UNi2Si2 (I4/mmm) by r²SCAN => average Bader volume of U 19.4 Å^3, average Bader volume of Ni 13.2 Å^3, average Bader volume of Si 14.5 Å^3
SrAu2SiSe4 (I222) by r²SCAN+rVV10 => average Bader volume of Sr 21.1 Å^3, average Bader volume of Au 27.0 Å^3, average Bader volume of Si 8.7 Å^3, average Bader volume of Se 30.9 Å^3
C8H7F3O6PbS (P-1) by r²SCAN+rVV10 => average Bader volume of Pb 23.6 Å^3, average Bader volume of H 5.2 Å^3, average Bader volume of C 10.0 Å^3, average Bader volume of O 15.8 Å^3, average Bader volume of S 4.8 Å^3, average Bader volume of F 15.0 Å^3
Ni2PrGe2 (I4/mmm) by r²SCAN => average Bader volume of Pr 19.6 Å^3, average Bader volume of Ni 14.0 Å^3, average Bader volume of Ge 18.4 Å^3
Ru5TaHf2Si2 (P4/mbm) by r²SCAN => average Bader volume of Hf 13.0 Å^3, average Bader volume of Ta 13.7 Å^3, average Bader volume of Ru 18.6 Å^3, average Bader volume of Si 10.0 Å^3
LaVO2(IO3)4·H2O (P21) by r²SCAN => average Bader volume of La 17.7 Å^3, average Bader volume of V 6.6 Å^3, average Bader volume of H 1.8 Å^3, average Bader volume of I 16.9 Å^3, average Bader volume of O 15.2 Å^3
Al3Pt5La2 (Ibam) by r²SCAN => average Bader volume of La 20.9 Å^3, average Bader volume of Pt 26.6 Å^3, average Bader volume of Al 6.7 Å^3
CrCo3O8 (Cc) by r²SCAN+U => average Bader volume of Co 6.6 Å^3, average Bader volume of Cr 6.9 Å^3, average Bader volume of O 11.1 Å^3
MoPrO4Cl (P21/c) by r²SCAN => average Bader volume of Pr 17.2 Å^3, average Bader volume of Mo 9.8 Å^3, average Bader volume of O 14.1 Å^3, average Bader volume of Cl 27.4 Å^3
ReH2Br6 (P21/c) by r²SCAN+rVV10 => average Bader volume of Re 15.1 Å^3, average Bader volume of H 3.6 Å^3, average Bader volume of Br 32.9 Å^3
UCl2F2 (C2/m) by r²SCAN+rVV10 => average Bader volume of U 18.0 Å^3, average Bader volume of Cl 29.6 Å^3, average Bader volume of F 16.1 Å^3
In2ScCsBr6 (P21/c) by r²SCAN+rVV10 => average Bader volume of Cs 41.1 Å^3, average Bader volume of Sc 10.4 Å^3, average Bader volume of In 32.6 Å^3, average Bader volume of Br 37.9 Å^3
Pt4NiCo5 (Pmmm) by r²SCAN => average Bader volume of Co 10.1 Å^3, average Bader volume of Ni 11.1 Å^3, average Bader volume of Pt 16.7 Å^3
Ga4MnHgS8 (P-4) by r²SCAN => average Bader volume of Hg 24.0 Å^3, average Bader volume of Mn 14.3 Å^3, average Bader volume of Ga 12.5 Å^3, average Bader volume of S 28.1 Å^3
SnMnBaF6 (P3) by r²SCAN+U => average Bader volume of Ba 23.0 Å^3, average Bader volume of Mn 10.9 Å^3, average Bader volume of Sn 20.3 Å^3, average Bader volume of F 14.3 Å^3
HfSc5N6 (C2/m) by r²SCAN => average Bader volume of Sc 8.7 Å^3, average Bader volume of Hf 10.6 Å^3, average Bader volume of N 13.7 Å^3
AuNpI6 (C2/m) by r²SCAN+rVV10 => average Bader volume of Au 23.7 Å^3, average Bader volume of Np 21.1 Å^3, average Bader volume of I 45.5 Å^3
Ru2GeP (P21/c) by r²SCAN => average Bader volume of Ru 14.7 Å^3, average Bader volume of Ge 13.5 Å^3, average Bader volume of P 13.0 Å^3
AlLa12Ge5 (Immm) by r²SCAN => average Bader volume of La 29.9 Å^3, average Bader volume of Al 41.6 Å^3, average Bader volume of Ge 31.1 Å^3
Sr2PdCu2 (C2/m) by r²SCAN => average Bader volume of Sr 21.1 Å^3, average Bader volume of Pd 29.4 Å^3, average Bader volume of Cu 26.1 Å^3
Hf2Ni2Rh4B (I4/mmm) by r²SCAN => average Bader volume of Hf 12.2 Å^3, average Bader volume of Ni 12.2 Å^3, average Bader volume of Rh 16.6 Å^3, average Bader volume of B 6.0 Å^3
KLiTmF5 (P21/c) by r²SCAN => average Bader volume of K 18.1 Å^3, average Bader volume of Li 3.0 Å^3, average Bader volume of Tm 11.4 Å^3, average Bader volume of F 14.4 Å^3
NiCu2Al2 (C2/c) by r²SCAN => average Bader volume of Ni 16.9 Å^3, average Bader volume of Cu 14.7 Å^3, average Bader volume of Al 7.4 Å^3
RhFe6V (P4/mmm) by r²SCAN => average Bader volume of V 10.5 Å^3, average Bader volume of Fe 12.0 Å^3, average Bader volume of Rh 16.5 Å^3